Simulation summary

With B2GP-PLYP-D3(BJ)//ωB97X-D3(BJ), we obtain for gaseous W(CO)(N2) (name: carbonyl(dinitrogen)tungsten) (remark: the singlet is spin-contaminated, so the true gap may differ much; a ground state's spin is unsure) a singlet energy relative to the quintet (without ZPE) of 0.04 eV.
With ωB97M-V//ωB97X-D3(BJ), we obtain for gaseous WCl2 (name: tungsten dichloride) (remark: the singlet is spin-contaminated, so the true gap may differ much; a ground state's spin is unsure) a singlet energy relative to the quintet (without ZPE) of 0.38 eV.